Calculated properties

PBEsol run on ZrTaV4 (space group #51), 2:2 superlattice finished: mass per unit volume = 8.634 g/cc, average nearest-neighbour interatomic distance = 2.623 Å, a = 5.020 Å, unit-cell parameter b = 5.078 Å, lattice parameter c = 7.181 Å, average nearest-neighbor distance around Ta (CN = 16) = 2.975 Å
r2SCAN run on Cu4Sn2BiSb (space group #187), 2:2 superlattice finished: mass per unit volume = 8.733 g/cc, average nearest-neighbour interatomic distance = 2.622 Å, a = 4.211 Å, lattice parameter c = 20.36 Å, average nearest-neighbor distance around Sb (CN = 6) = 2.734 Å, average nearest-neighbor distance around Bi (CN = 6) = 2.773 Å
HSE06 run on CsKCAs2 (space group Cm), 3 + 3 superlattice finished: mass per unit volume = 2.973 g/cc, average nearest-neighbour interatomic distance = 2.335 Å, a = 7.480 Å, unit-cell parameter b = 7.316 Å, lattice parameter c = 20.48 Å, interaxial angle β in the conventional cell = 93.38 deg
PBEsol run on Mg2LaSmCu4 (space group #164), 2:2 superlattice finished: mass per unit volume = 6.290 g/cc, average nearest-neighbour interatomic distance = 2.763 Å, a = 4.571 Å, lattice parameter c = 17.28 Å, average nearest-neighbor distance around La (CN = 14) = 3.191 Å, average nearest-neighbor distance around Sm (CN = 14) = 3.133 Å